[LAK ΔSCF on r2SCAN geometries] am-InGaZnO4, O atom (neighbours In at 2.07 Å (which has 5 O), Zn at 2.08 Å (4 O), In at 2.12 Å (5 O); 2.0 Å from the defect) at an O vacancy with one H 3.5 Å away (charge -1; as H on metal; the missing O was bonded to 3 In and 1 Zn; the metals nearest to the vacant site are Zn at 1.5 Å, Zn at 1.7 Å, Zn at 1.8 Å, Zn at 2.4 Å and Zn at 3.2 Å) (remark: not checked against measurements; a learned potential made the glass; metals trap two of the electrons, and in HSE06 such forms are almost never as stable as charge +1; includes a lasting rearrangement of the glass; without the cell's charged background, about 0.2 eV higher per unit of positive charge): O 1s core-level binding energy shift relative to the O average in the defect-free film = -1.29 eV
[PBEsol ΔSCF on r2SCAN+rVV10 geometries] (0001)-oriented hexagonal La2O3 with a hydroxylated surface carrying 10.0 OH sites per nm², O atom (bonded to C, and to 2 La of the surface) of intact adsorbed acetic acid, areal coverage of 0.83 per square nanometer (remark: not checked against measurements; one of several forms of this termination; the surface is metastable, as it has a lower form; at best metastable, as a reacted form is lower; a bond of the surface opens; a little less sure, as it converged slowly): O 1s binding energy minus that of O bonded to C in gaseous AcOH = -3.91 eV
[LAK ΔSCF on r2SCAN geometries] amorphous In-Ga-Zn-O (In:Ga:Zn = 5:1:6), O atom (neighbours In at 2.03 Å (which has 5 O), In at 2.05 Å (5 O), In at 2.08 Å (5 O); 3.04 Å from the defect) at interstitial H (charge -1; as H on metal; nearest metals Zn at 1.7 Å, Zn at 1.9 Å, In at 2.3 Å, Zn at 2.5 Å and Zn at 3.1 Å) (remark: not checked against measurements; a learned potential made the glass; usually not the lowest form at this charge; includes a lasting rearrangement of the glass; without the cell's charged background, about 0.2 eV higher per unit of positive charge): O 1s core-level binding energy shift relative to the O average in the defect-free film = -0.08 eV
[r2SCAN ΔSCF] amorphous In-Ga-Zn-O (In:Ga:Zn = 2:1:2), O atom (neighbours Ga at 1.83 Å (which has 4 O), Zn at 1.93 Å (5 O), In at 2.27 Å (6 O); H at 2.24 Å; 2.24 Å from the defect) at an O vacancy with one H 2.9 Å away (charge -1; as H on metal; the missing O was bonded to 2 Ga and 1 Zn; the metals nearest to the vacant site are In at 2.1 Å, In at 2.1 Å, Zn at 2.2 Å, Zn at 3.3 Å and Ga at 3.4 Å) (remark: not checked against measurements; a learned potential made the glass; it may ionize in a larger cell; metals trap two of the electrons, and in HSE06 such forms are almost never as stable as charge +1; includes a lasting rearrangement of the glass; without the cell's charged background, about 0.2 eV higher per unit of positive charge): O 1s core-level binding energy shift relative to the O average in the defect-free film = -0.72 eV
[r2SCAN ΔSCF] ZrSiO4 in I41/amd, La on Zr's site next to P on Si's site, charge 0, atom: O with 1 P at 1.55 Å and 2 Zr at 2.22 to 2.31 Å, 1.5 Å from the defect (remark: such values missed their lab check): O 1s core-level shift relative to the perfect crystal = 1.06 eV, initial-state term of ΔE_B(O 1s) (defective minus perfect crystal) = 0.85 eV, core-hole screening component of the oxygen 1s XPS chemical shift vs. the defect-free crystal = 0.21 eV
[HSE06 ΔSCF on r2SCAN geometries] amorphous In-Ga-Zn-O (In:Ga:Zn = 2:3:1), O atom (neighbours Ga at 1.83 Å (which has 4 O), Ga at 1.86 Å (4 O), Ga at 1.92 Å (5 O)), defect-free, melt-quenched sample 8 (remark: not checked against measurements; a learned potential made the glass): O 1s core-level binding energy shift relative to the O average in the defect-free film = 0.42 eV
[PBEsol ΔSCF on r2SCAN+rVV10 geometries] hydroxylated m-ZrO2(-111) slab with 4.5 bridge-bonded OH per nm² of surface, O atom (bonded to C, and to Zr of the surface) of intact adsorbed acetone, areal coverage of 0.75 per square nanometer (remark: not checked against measurements; a bond of the surface opens): core-level O 1s binding-energy shift (relative to O bonded to C in gaseous acetone) = -2.50 eV
[r2SCAN ΔSCF on HSE06 geometries] amorphous Al2O3/amorphous SiO2 heterostructure, O atom (bonded to 3 Al at 1.78 to 1.88 Å; 2.6 Å from the defect's centre; 5.4 Å into the amorphous Al2O3 from the interface) at an O vacancy (charge -2; 5.2 Å into the amorphous Al2O3 from the interface) in a stack (remark: atoms' shifts narrowly missed their lab check; one small model of the interface): O 1s core-level shift relative to the same atom in the defect-free structure = -0.96 eV
[r2SCAN ΔSCF] amorphous In-Ga-Zn-O (In:Ga:Zn = 1:2:1), O atom (neighbours Ga at 1.79 Å (which has 4 O), In at 2.03 Å (4 O), Zn at 2.12 Å (4 O); 2.84 Å from the defect) at interstitial H (charge -1; as H on metal; nearest metals Ga at 1.7 Å, In at 2.1 Å, Zn at 3.5 Å, Ga at 3.6 Å and Ga at 3.8 Å) (remark: not checked against measurements; a learned potential made the glass; usually not the lowest form at this charge; includes a lasting rearrangement of the glass; without the cell's charged background, about 0.2 eV higher per unit of positive charge): O 1s core-level binding energy shift relative to the O average in the defect-free film = -0.42 eV
[HSE06 ΔSCF on r2SCAN geometries] amorphous Ga2O3, O atom (of those within 4 Å) whose 1s level changes most at an O vacancy holding two H (charge 0) (remark: not checked against measurements; a learned potential made the glass): O 1s BE shift vs. the defect-free film's O mean (average of 8 sites) = -0.23 eV, O 1s core-level binding energy shift relative to the O average in the defect-free film (minimum over 8 sites) = -0.97 eV, O 1s binding energy minus its mean over O atoms in the defect-free film, highest of 8 sites = 0.97 eV, 1σ spread of the O 1s core-level binding-energy shift over 8 sites = 0.64 eV
[r2SCAN ΔSCF] W(110)/monoclinic HfO2(010)/W(110) with an excess of 5.6 O atoms nm⁻², O atom (bonded to 3 W at 2.01 to 2.19 Å; 3.2 Å from the defect's centre; 1.1 Å outside the electrode's outer plane) at La on Hf's site (2.7 Å into the monoclinic HfO2(010) from the electrode's outer plane) in a stack (remark: atoms' shifts narrowly missed their lab check; one small model of the interface; includes a wider rearrangement of the stack; atoms move off their sites): O 1s core-level shift relative to the same atom in the defect-free structure = 0.20 eV
[PBEsol ΔSCF on r2SCAN geometries] m-hafnia, Zr-Zr pair (Zr_{Hf}–Zr_{Hf}), charge 0, atom: O with 2 Zr at 2.15 to 2.25 Å and 2 Hf at 2.16 to 2.23 Å, 2.2 Å from the defect (remark: such values missed their lab check): O 1s core-level shift relative to the same site in the perfect crystal = -0.02 eV, O 1s core-level binding energy shift relative to the average over O sites in the perfect crystal = 0.22 eV
[LAK ΔSCF on r2SCAN geometries] amorphous In-Ga-Zn oxide (In:Ga:Zn = 1:3:6), O atom (of a hydroxyl; neighbours Zn at 1.98 Å (which has 4 O), Zn at 2.15 Å (5 O), In at 2.33 Å (6 O); H at 0.983 Å; 0.98 Å from the defect) at interstitial H (charge +1; as a hydroxyl; nearest metals Zn at 2.4 Å, Zn at 2.4 Å, Zn at 2.5 Å, In at 2.8 Å and Ga at 2.8 Å) (remark: a learned potential made the glass; includes a lasting rearrangement of the glass; without the cell's charged background, about 0.2 eV higher per unit of positive charge): O 1s core-level binding energy shift relative to the O average in the defect-free film = 1.48 eV
[r2SCAN ΔSCF] amorphous gallium zinc oxide with an atomic Ga:Zn ratio of 5:1, O atom (neighbours Ga at 1.89 Å (which has 4 O), Ga at 1.93 Å (4 O), Ga at 2.07 Å (4 O); 3.15 Å from the defect) at an O vacancy (charge +2; the missing O was bonded to 2 Ga and 2 Zn; nearest metals Ga at 2.2 Å, Ga at 2.4 Å, Zn at 2.5 Å, Zn at 2.8 Å and Ga at 3.4 Å) (remark: not checked against measurements; a learned potential made the glass; without the cell's charged background, about 0.2 eV higher per unit of positive charge): O 1s core-level binding energy shift relative to the O average in the defect-free film = 0.86 eV
[LAK ΔSCF on r2SCAN geometries] amorphous In-Ga oxide (In:Ga = 1:5), O atom (of a hydroxyl; neighbours Ga at 1.98 Å (which has 5 O), In at 2.11 Å (4 O); H at 0.984 Å; 0.98 Å from the defect) at interstitial H (charge -1; as a hydroxyl; nearest metals Ga at 2.4 Å, In at 2.6 Å, Ga at 2.6 Å, Ga at 2.9 Å and In at 3.2 Å) (remark: a learned potential made the glass; metals trap two of the electrons, and in HSE06 such forms are almost never as stable as charge +1; includes a lasting rearrangement of the glass; without the cell's charged background, about 0.2 eV higher per unit of positive charge): O 1s core-level binding energy shift relative to the O average in the defect-free film = 0.23 eV
[HSE06 ΔSCF] SiO2/4H-SiC(11-20) interface, O atom (bonded to 2 Si at 1.64 to 1.65 Å with an angle of 139°; 2.1 Å from the defect's centre; 1.1 Å into the amorphous SiO2 from the interface) at a Si vacancy (charge -2; 0.7 Å into the 4H-SiC from the interface) in a stack (remark: atoms' shifts narrowly missed their lab check; one small model of the interface; atoms move off their sites; not converged with the cell's size): O 1s core-level shift relative to the same atom in the defect-free structure = -0.97 eV
[HSE06 ΔSCF] SiO2 on Si(001), O atom (bonded to 1 P at 1.64 Å and 1 Si at 1.64 Å with an angle of 152°; bonded to the added P; 0.7 Å into the Si from the interface) at a Si dangling bond (backed by two Si and one O) with P in place of the Si (charge 0; 1.1 Å into the Si from the interface) in a stack (remark: atoms' shifts narrowly missed their lab check; one small model of the interface): O 1s core-level shift relative to the same atom in the defect-free structure = 0.18 eV
[HSE06 ΔSCF] HfO2/SiO2 on Si(001), O atom (bonded to 3 Hf at 2.01 to 2.11 Å; 2.5 Å from the defect's centre; 4.5 Å into the amorphous HfO2 from the SiO2/HfO2 interface nearest the channel's upper face) at an O vacancy (charge 0; 3.5 Å into the amorphous HfO2 from the SiO2/HfO2 interface nearest the channel's upper face) in a stack (remark: atoms' shifts narrowly missed their lab check; one small model of the interface; includes this model's interface dipole): O 1s core-electron binding energy (CEBE) minus its mean inside the amorphous SiO2 on the channel's top face without the defect = -1.48 eV
[PBEsol ΔSCF on r2SCAN geometries] disilicon dinitride oxide in #36, Al-P pair (Al_{Si}–P_{Si}), charge 0, atom: O with 1 P at 1.52 Å and 1 Al at 1.77 Å, 1.5 Å from the defect (remark: such values missed their lab check): O 1s core-level shift relative to the perfect crystal = 0.35 eV
[PBEsol ΔSCF on r2SCAN+rVV10 geometries] F-covered anatase TiO2(101) surface with 5.2 nm⁻² terminal and 5.2 nm⁻² bridging F, O atom (bonded to H and C, and to Ti of the surface; donating an H bond to F) of intact adsorbed acetylacetone (enol), areal coverage of 0.86 per square nanometer (remark: not checked against measurements; a bond of the surface opens): ΔE_B(O 1s) relative to O bonded to H and C in the free Hacac molecule = 1.70 eV
[HSE06 ΔSCF] HfO2 film on the Si(001) substrate, O atom (bonded to 1 B at 1.33 Å and 1 Si at 1.66 Å with an angle of 145°; bonded to the added B; 0.3 Å into the Si from the interface) at a Si dangling bond (backed by two Si and one O) with B in place of the Si (charge 0; 1.1 Å into the Si from the interface) in a stack (remark: atoms' shifts narrowly missed their lab check; one small model of the interface; includes this model's interface dipole): oxygen 1s binding energy minus its average over the interior of the amorphous HfO2 lacking the defect = 1.15 eV
[r2SCAN ΔSCF on HSE06 geometries] amorphous HfO2/amorphous Al2O3 heterostructure, O atom (bonded to 4 Hf at 2.06 to 2.50 Å; 2.6 Å from the defect's centre; 4.3 Å into the amorphous HfO2 from the interface) at an O vacancy (charge 0; 5.1 Å into the amorphous HfO2 from the interface) in a stack (remark: atoms' shifts narrowly missed their lab check; one small model of the interface): O 1s core-level shift relative to the same atom in the defect-free structure = 0.00 eV
[HSE06 ΔSCF on r2SCAN+rVV10 geometries] fluorinated ZnO(10-10) (wurtzite) with F at 11.9 per nm², O atom (bonded to C, and to 2 Zn of the surface) of intact adsorbed acetic acid, areal coverage of 0.75 per square nanometer (remark: not checked against measurements; the surface is metastable, as it has a lower form): O 1s binding energy minus that of O bonded to C in gaseous AcOH = 0.66 eV
[r2SCAN ΔSCF] amorphous indium zinc oxide with an atomic In:Zn ratio of 1:1, hydroxyl's O at interstitial H (charge +1) (remark: a learned potential made the glass; without the cell's charged background, about 0.2 eV higher per unit of positive charge; some sites aren't minima in HSE06; some sites include a lasting rearrangement of the glass): O 1s BE shift vs. the defect-free film's O mean (average of 28 sites) = 1.51 eV, O 1s core-level binding energy shift relative to the O average in the defect-free film (minimum over 28 sites) = 0.65 eV, O 1s binding energy minus its mean over O atoms in the defect-free film, highest of 28 sites = 2.15 eV, O 1s XPS binding energy shift from the oxygen average of the defect-free film, mean of the 9 sites coordinated to 2 In and 1 Zn = 1.34 eV, mean O 1s binding energy of the 8 sites bound to 3 In minus that of all O atoms in the defect-free film = 1.54 eV, O 1s XPS binding energy shift from the oxygen average of the defect-free film, mean of the 6 sites coordinated to 1 In and 2 Zn = 1.80 eV
[r2SCAN ΔSCF] amorphous In-Ga oxide (In:Ga = 3:1), O atom (of those within 4 Å) whose 1s level changes most at an O vacancy (charge 0) (remark: not checked against measurements; a learned potential made the glass; some sites may ionize in a larger cell; some sites aren't minima in HSE06; some sites include a lasting rearrangement of the glass): O 1s XPS binding energy shift from the oxygen average of the defect-free film, mean of the 3 sites coordinated to 3 In and 1 Ga = 0.45 eV, mean O 1s binding energy of the 5 sites bound to 4 In minus that of all O atoms in the defect-free film = 0.05 eV, O 1s XPS binding energy shift from the oxygen average of the defect-free film, mean of the 3 sites coordinated to 1 In and 2 Ga = 0.15 eV
[PBEsol ΔSCF on r2SCAN+rVV10 geometries] α-cristobalite SiO2(101) with 4.9 Q³ silanols/nm², O atom (in C3MnO3; bonded to C; one of 3 alike) of the adsorbed product of the step O-H* + Mn(MeCp)(CO)3 → O-Mn(CO)3* + MeCpH, areal coverage of 0.61 per square nanometer (remark: not checked against measurements; the product may have lower forms): core-level O 1s binding-energy shift (relative to O bonded to C in gaseous Mn(MeCp)(CO)3) = 0.11 eV
[PBEsol ΔSCF on r2SCAN geometries] Mo(110)/monoclinic HfO2(010)/Mo(110) with an excess of 5.6 O atoms nm⁻², O atom (bonded to 1 Hf at 2.10 Å and 3 Mo at 2.11 to 2.29 Å; 2.2 Å from the defect's centre; 1.5 Å into the monoclinic HfO2(010) from the electrode's outer plane) at an O vacancy (1.7 Å into the monoclinic HfO2(010) from the electrode's outer plane) in a stack (remark: atoms' shifts narrowly missed their lab check; one small model of the interface; the shift's zero is unsure by a few tenths of an eV): O 1s core-level binding-energy shift ΔE_B from the mean peak position 3 to 5.5 Å from the metal in monoclinic HfO2(010) with the defect absent = -0.13 eV, O 1s core-level shift in the initial-state approximation, referenced to the average over sites 3–5.5 Å from the metal in defect-free m-HfO2(010) = 0.77 eV, final-state term of ΔE_B(O 1s) relative to the mean E_B at 3–5.5 Å from the metal in defect-free monoclinic HfO2(010) = -0.90 eV
[LAK ΔSCF on r2SCAN geometries] amorphous indium zinc oxide with an atomic In:Zn ratio of 2:1, O atom (neighbours In at 2.07 Å (which has 6 O), In at 2.17 Å (6 O), In at 2.18 Å (5 O), In at 2.30 Å (5 O); 3.93 Å from the defect) at an O vacancy holding one H (charge -1; as H on metal; the missing O was bonded to 4 In; nearest metals In at 2.0 Å, In at 2.2 Å, In at 2.3 Å, In at 2.6 Å and Zn at 3.5 Å) (remark: not checked against measurements; a learned potential made the glass; it may ionize in a larger cell; metals trap two of the electrons, and in HSE06 such forms are almost never as stable as charge +1; without the cell's charged background, about 0.2 eV higher per unit of positive charge): O 1s core-level binding energy shift relative to the O average in the defect-free film = -0.03 eV
[r2SCAN ΔSCF] a-HfO2/a-SiO2 capacitor with TiN(001) top and bottom electrodes and an extra 1.7 O atoms per nm², O atom (bonded to 3 Hf at 1.98 to 2.45 Å; 2.7 Å from the defect's centre; 2.6 Å into the amorphous HfO2 from the electrode's outer plane) at a Ti vacancy (in the electrode's outer plane against the amorphous HfO2) in a stack (remark: atoms' shifts narrowly missed their lab check; one small model of the interface; the stack has a lower, rebuilt form): O 1s core-level shift relative to the same atom in the defect-free structure = -0.06 eV
[HSE06 ΔSCF on r2SCAN geometries] bixbyite indium(III) oxide, Ti-vacancy pair (Ti_{In}–Vac_{In}), charge -2, on the In site with 6 O at 2.18 Å and the In site with 6 O at 2.13 to 2.23 Å, atom: O with 3 In at 2.04 to 2.13 Å, 2.5 Å from the defect (remark: such values missed their lab check): O 1s core-level shift relative to the perfect crystal = -1.56 eV
[PBEsol ΔSCF on r2SCAN+rVV10 geometries] bare InP(110), O atom (bonded to P and In of the surface) of reacted RuO4 (split into O3Ru (on In and P) and O (on In and P)), coverage 0.68 per nm² (remark: not checked against measurements; other products may be lower): O 1s binding energy minus that of O bonded to Ru in gaseous RuO4 = -3.15 eV
[HSE06 ΔSCF] amorphous ZrO2/amorphous Al2O3 heterostructure, O atom (bonded to 2 Zr at 1.98 to 2.03 Å with an angle of 139°; 5.3 Å from the defect's centre; 5.2 Å into the amorphous ZrO2 from the other interface) at an O vacancy (charge +1; spin moment 1 μB; 1.8 Å into the amorphous ZrO2 from the interface) in a stack (remark: atoms' shifts narrowly missed their lab check; one small model of the interface; the mean of any spin-split line): oxygen 1s binding energy minus its average over the interior of the amorphous ZrO2 lacking the defect = -0.20 eV